At the G0W0@r2SCAN level, 2H-SiC (space group #186) shows a G0W0 Fermi surface complexity factor for holes of 1.7, a minimum directional hole effective mass (G₀W₀) of 1.10 m₀, a one-shot GW effective mass of holes in the heaviest direction of 1.34 m₀, an assured N_v*K* for holes from single-shot GW of 1.7 and an assured hole DOS mass m_dh from single-shot GW of 1.67 m₀.

At the G0W0@r2SCAN level, cubic pyrochlore Ta2Ca2O7 shows a G0W0 Fermi surface complexity factor for holes of 1.8, a minimum directional hole effective mass (G₀W₀) of 2.85 m₀, a one-shot GW effective mass of holes in the heaviest direction of 2.85 m₀, an assured N_v*K* for holes from single-shot GW of 1.8 and an assured hole DOS mass m_dh from single-shot GW of 4.15 m₀.